Calculated properties

With RPBE on rescaled rev-vdW-DF2 geometries, we obtain for Ir-doped stepped Mo(321) (one dopant atom on the Mo site 2.3 Å below the surface) (remark: the same calculation in rev-vdW-DF2 missed its lab check on pure metals) an Ir-for-Mo substitution energy vs. solid iridium and molybdenum of 0.62 eV and a ΔE$_{seg}$ (this site minus the equivalent site at 4.0 Å depth) of 0.38 eV.
With BEEF-vdW on rescaled rev-vdW-DF2 geometries, we obtain for H in place of one Si atom 4.2 Å below the Ru/Si-terminated CsCl-type RuSi(110) surface (H sits at the side of the vacancy, whose formation is included) (remark: the same calculation in rev-vdW-DF2 missed its lab check on pure metals) an E$_f$(H_Si) with μ_H = ½ E(H$_2$, g) and μ_Si from bulk Si of 1.93 eV.
Calculations on Sb in place of one N atom 4.8 Å below the N-terminated ε-TaN(10-11) surface with BEEF-vdW on rescaled rev-vdW-DF2 geometries (remark: the same calculation in rev-vdW-DF2 missed its lab check on pure metals) yield a ΔE$_{sub}$, N replaced by Sb, references gaseous SbH$_3$ − 3/2 H$_2$ (for Sb) and gaseous NH$_3$ − 3/2 H$_2$ (for N) of 8.26 eV.
Calculations on Zn substituting for one Ni atom 3.4 Å beneath the (100) surface of ferromagnetic Ni with r2SCAN+rVV10 on rescaled rev-vdW-DF2 geometries (remark: the same calculation in rev-vdW-DF2 missed its lab check on pure metals) yield a Zn-on-Ni substitutional formation energy E$_{form}$ with chemical potentials from the elemental solids (Ni ferromagnetic) of -0.38 eV and a ΔE$_{seg}$ (this site minus the equivalent site at 5.2 Å depth) of 0.03 eV.
Calculations on one substitutional indium atom on the titanium sublattice 0.6 Å beneath the Si/Ti-terminated (131) facet of TiSi$_2$ in the C54 structure (In relaxes to an off-site position, axes chosen so that a < b < c) with RPBE on rescaled rev-vdW-DF2 geometries (remark: the same calculation in rev-vdW-DF2 missed its lab check on pure metals) yield an In-on-Ti defect formation energy E$_f$ (chemical potentials: gas-phase InH$_3$ − 3/2 H$_2$ for In, elemental solid for Ti) of 0.56 eV and a ΔE$_{seg}$ (this site minus the equivalent site at 4.6 Å depth) of -1.47 eV.
With r2SCAN+rVV10 on rescaled rev-vdW-DF2 geometries, we obtain for I in place of one Ru atom 4.4 Å below the Ru(10-11) surface (remark: the same calculation in rev-vdW-DF2 missed its lab check on pure metals) a reaction energy for substituting I for Ru, consuming HI(g) and yielding ½ H$_2$(g) and Ru(s) of 3.79 eV.
With BEEF-vdW on rescaled rev-vdW-DF2 geometries, we obtain for H in place of one Si atom 0.4 Å below the Si-terminated TaSi2(10-12) surface (H sits at the side of the vacancy, whose formation is included) (remark: the same calculation in rev-vdW-DF2 missed its lab check on pure metals) an E$_f$(H_Si) with μ_H = ½ E(H$_2$, g) and μ_Si from bulk Si of 0.46 eV and a ΔE$_{seg}$ (this site minus the equivalent site at 4.2 Å depth) of -2.14 eV.
Calculations on one niobium atom incorporated in MnP-type RhSi at the rhodium lattice site 3.3 Å below the (011) surface terminated by silicon (lattice parameters b < a < c) with r2SCAN+rVV10 on rescaled rev-vdW-DF2 geometries (remark: the same calculation in rev-vdW-DF2 missed its lab check on pure metals) yield a Nb-for-Rh substitution energy vs. solid niobium and rhodium of 1.77 eV.
With BEEF-vdW on rescaled rev-vdW-DF2 geometries, we obtain for a substitutional H impurity at a lattice site 3.7 Å beneath the (100) surface of Rh (H relaxed to one side of the vacancy, including the energy of vacancy formation) (remark: the same calculation in rev-vdW-DF2 missed its lab check on pure metals) an E$_f$(H_Rh) with μ_H = ½ E(H$_2$, g) and μ_Rh from bulk Rh of 1.91 eV.
Calculations on Hf in place of one Si atom 0.4 Å below the Sc-terminated ScSi(010) surface (axes c < a < b) with r2SCAN+rVV10 on rescaled rev-vdW-DF2 geometries (remark: the same calculation in rev-vdW-DF2 missed its lab check on pure metals; run without spin, though it may be magnetic) yield a Hf-for-Si substitution energy vs. solid hafnium and silicon of 3.52 eV.
With rev-vdW-DF2, we obtain for Ir in place of one Si atom 0.4 Å below the Si-terminated NbSi2(10-12) surface (remark: this method missed its lab check on pure metals) an Ir-for-Si substitution energy vs. solid iridium and silicon of 1.16 eV and a ΔE$_{seg}$ (this site minus the equivalent site at 4.1 Å depth) of -0.29 eV.
Calculations on Ti in place of one Zr atom 4.6 Å below the Si-terminated ZrSi2(021) surface (axes c < a < b) with RPBE on rescaled rev-vdW-DF2 geometries (remark: the same calculation in rev-vdW-DF2 missed its lab check on pure metals) yield a Ti-for-Zr substitution energy vs. solid titanium and zirconium of 0.53 eV.
Calculations on an Re atom occupying an Ta site in amorphous Ru$_{37}$Ta$_{37}$N$_{26}$ (site-averaged) with RPBE on r2SCAN geometries (remark: not checked against measurements; a learned potential made the glass; only 2 sites gave a value) yield a substitution energy with bulk Re and bulk Ta as reference states of 1.94 eV.
Calculations on Hf in place of one Al atom 2.9 Å below the Al-terminated NiAl(100) surface with rev-vdW-DF2 (remark: this method missed its lab check on pure metals; the clean slab may be magnetic) yield a Hf-for-Al substitution energy vs. solid hafnium and aluminum of 0.61 eV.
Calculations on vanadium in place of an tungsten atom in amorphous W$_{36}$Si$_{14}$N$_{50}$ (site-averaged) with r²SCAN (remark: not checked against measurements; a learned potential made the glass) yield a substitution energy with bulk V and bulk W as reference states of -1.49 eV.
Calculations on Sc-doped Pd(111) (one substitutional Sc in the topmost layer) with r2SCAN+rVV10 on rescaled rev-vdW-DF2 geometries (remark: the same calculation in rev-vdW-DF2 missed its lab check on pure metals) yield a Sc-for-Pd substitution energy vs. solid scandium and palladium of -3.68 eV and a ΔE$_{seg}$ (this site minus the equivalent site at 4.5 Å depth) of 0.26 eV.